First-principles data

anatase hafnium(IV) oxide; r²SCAN; weighted surface energy of the Wulff shape: 1.14 J/m2; flatness of the Wulff construction: 1; elongation of the Wulff polyhedron: 1.26; Wulff crystal sphericity: 0.88; energy of formation for a particle 5 nanometres in size: -3.632 eV/atom
ζ-divanadium pentoxide (space group C2/m); r2SCAN+U; weighted surface energy of the Wulff shape: 0.30 J/m2; surface area fraction of the dominant form on the equilibrium crystal shape: 53 %; flatness of the Wulff construction: 2.78; elongation of the Wulff polyhedron: 1.02; energy of formation for a particle 5 nanometres in size: -2.225 eV/atom
TaTi2Y2RbO10 (space group P2_1/c); r²SCAN; weighted surface energy of the Wulff shape: 0.57 J/m2; surface area fraction of the dominant form on the equilibrium crystal shape: 58 %; flatness of the Wulff construction: 2.85; elongation of the Wulff polyhedron: 1.02; Wulff crystal sphericity: 0.71; energy of formation for a particle 5 nanometres in size: -3.293 eV/atom
bismuth indate (BiInO3) (space group I4/m); r²SCAN; weighted surface energy of the Wulff shape: 0.40 J/m2; surface area fraction of the dominant form on the equilibrium crystal shape: 48 %; flatness of the Wulff construction: 1.2; elongation of the Wulff polyhedron: 1; Wulff crystal sphericity: 0.89; energy of formation for a particle 5 nanometres in size: -1.348 eV/atom
Ti49Ga2O25 (space group P3m1); r²SCAN; weighted surface energy of the Wulff shape: 0.51 J/m2; surface area fraction of the dominant form on the equilibrium crystal shape: 85 %; flatness of the Wulff construction: 10.72; elongation of the Wulff polyhedron: 1; Wulff crystal sphericity: 0.42
Cu2RaO4 (space group P4/mnc); r2SCAN+U; weighted surface energy of the Wulff shape: 0.52 J/m2; surface area fraction of the dominant form on the equilibrium crystal shape: 81 %; flatness of the Wulff construction: 1; elongation of the Wulff polyhedron: 2.74; Wulff crystal sphericity: 0.76; energy of formation for a particle 5 nanometres in size: -1.247 eV/atom
Zr2InCBi (space group R3m); r²SCAN; weighted surface energy of the Wulff shape: 0.45 J/m2; surface area fraction of the dominant form on the equilibrium crystal shape: 70 %; flatness of the Wulff construction: 4.61; elongation of the Wulff polyhedron: 1; Wulff crystal sphericity: 0.61; energy of formation for a particle 5 nanometres in size: -0.484 eV/atom
Pt7Y5Se2 (space group I4/mmm); r²SCAN; weighted surface energy of the Wulff shape: 0.72 J/m2; surface area fraction of the dominant form on the equilibrium crystal shape: 63 %; flatness of the Wulff construction: 3.35; elongation of the Wulff polyhedron: 1; Wulff crystal sphericity: 0.71; energy of formation for a particle 5 nanometres in size: -1.282 eV/atom
VRbN2 (space group C2/c); r2SCAN+rVV10; weighted surface energy of the Wulff shape: 0.62 J/m2; surface area fraction of the dominant form on the equilibrium crystal shape: 64 %; flatness of the Wulff construction: 4.09; elongation of the Wulff polyhedron: 1.18; Wulff crystal sphericity: 0.67; energy of formation for a particle 5 nanometres in size: -0.837 eV/atom
RuTaMg2 (space group P4/nmm); r²SCAN; weighted surface energy of the Wulff shape: 1.24 J/m2; surface area fraction of the dominant form on the equilibrium crystal shape: 51 %; flatness of the Wulff construction: 2.22; elongation of the Wulff polyhedron: 1; Wulff crystal sphericity: 0.81; energy of formation for a particle 5 nanometres in size: -0.055 eV/atom
TaSbO4F2 (space group C2/m); r²SCAN; weighted surface energy of the Wulff shape: 0.47 J/m2; surface area fraction of the dominant form on the equilibrium crystal shape: 51 %; flatness of the Wulff construction: 1.07; elongation of the Wulff polyhedron: 3.45; Wulff crystal sphericity: 0.75; energy of formation for a particle 5 nanometres in size: -2.411 eV/atom
Ti43Ga2O22 (space group P3m1); r²SCAN; weighted surface energy of the Wulff shape: 0.55 J/m2; surface area fraction of the dominant form on the equilibrium crystal shape: 84 %; flatness of the Wulff construction: 9.54; elongation of the Wulff polyhedron: 1; Wulff crystal sphericity: 0.45
PaTlO3 (space group Pm-3m); r²SCAN; weighted surface energy of the Wulff shape: 0.85 J/m2; surface area fraction of the dominant form on the equilibrium crystal shape: 57 %; flatness of the Wulff construction: 1; elongation of the Wulff polyhedron: 1; Wulff crystal sphericity: 0.92; energy of formation for a particle 5 nanometres in size: -2.831 eV/atom
AlCsTe2 (space group C2/c); r2SCAN+rVV10; weighted surface energy of the Wulff shape: 0.22 J/m2; surface area fraction of the dominant form on the equilibrium crystal shape: 39 %; flatness of the Wulff construction: 1.11; elongation of the Wulff polyhedron: 2.58; Wulff crystal sphericity: 0.82; energy of formation for a particle 5 nanometres in size: -0.921 eV/atom
LaSrTe2 (space group P4/mmm), face: (0 0 1); r2SCAN+rVV10; weighted surface energy of the Wulff shape: 0.52 J/m2; surface area fraction of the dominant form on the equilibrium crystal shape: 66 %; flatness of the Wulff construction: 1.01; elongation of the Wulff polyhedron: 1; energy of formation for a particle 5 nanometres in size: -1.738 eV/atom; relative area of the {001} form in the equilibrium morphology: 34 %
WTa3Sn2MgLiO16 (space group P-42_1m); r²SCAN; weighted surface energy of the Wulff shape: 0.58 J/m2; surface area fraction of the dominant form on the equilibrium crystal shape: 66 %; flatness of the Wulff construction: 3.8; elongation of the Wulff polyhedron: 1; Wulff crystal sphericity: 0.67; energy of formation for a particle 5 nanometres in size: -2.555 eV/atom